- formation of Ru* and F* from RuF* on the Ru(0001) surface with C preadsorbed at an areal density of 3.9 nm⁻², 1.02 nm² cell: harmonic transition-state theory on RPBE//rev-vdW-DF2 (remark: the search may have missed a lower arrangement of the layer) log10(kf/s⁻¹) at 200 °C -1.5, log10(kf/s⁻¹) at 300 °C 1.0, log10(kf/s⁻¹) at 400 °C 2.7, lg(k_rev/s⁻¹) at 300 °C, site-normalised, unit coverages 11.2
- elementary step AlH₂Cl* + * → AlH₂* + Cl* on Cu(111): harmonic transition-state theory on rev-vdW-DF2 (remark: this method missed its lab check on barriers) log10(kf/s⁻¹) at 200 °C 7.5, log10(kf/s⁻¹) at 300 °C 8.4, log10(kf/s⁻¹) at 400 °C 9.1, lg(k_rev/s⁻¹) at 300 °C, site-normalised, unit coverages 12.1, log10 γ at 300 °C, γ = reaction probability per gas-surface collision 0.0
- reaction Ru(acac)2(CO)2* → Ru(acac)(CO)2* + acac* on Al-terminated RuAl(100), acac: acetylacetonate: harmonic transition-state theory on RPBE//rev-vdW-DF2 log10(kf/s⁻¹) at 200 °C 11.9, log10(kf/s⁻¹) at 300 °C 12.4, log10(kf/s⁻¹) at 400 °C 12.8, lg(k_rev/s⁻¹) at 300 °C, site-normalised, unit coverages -9.4, log10 γ at 300 °C, γ = reaction probability per gas-surface collision 0.0
- reaction Rh(EtCp)(cod)* → Rh(cyclo[CH2CH2CHCHCH2CHCHCH])(EtCp)* + H* on Rh(211), cod: 1,5-cyclooctadiene: harmonic transition-state theory on r2SCAN+rVV10//rev-vdW-DF2 (remark: the same calculation in rev-vdW-DF2 missed its lab check on barriers; the barrier may be far too high, as the path may not begin at the reactant's lowest pose; the slab's lower magnetic state isn't used) log10(kf/s⁻¹) at 200 °C 7.8, log10(kf/s⁻¹) at 300 °C 8.6, log10(kf/s⁻¹) at 400 °C 9.2, lg(k_rev/s⁻¹) at 300 °C, site-normalised, unit coverages -2.6, log10 γ at 300 °C, γ = reaction probability per gas-surface collision 0.0